DFT results

Q: What does HSE give for a four-coordinate vacancy with two Y neighbors in HfO<sub>2</sub> at a relative chemical potential Δμ(O) of −4.15 eV?
A: The depth of the first electron is 2.05 eV and the relaxation energy of the first electron is 1.13 eV.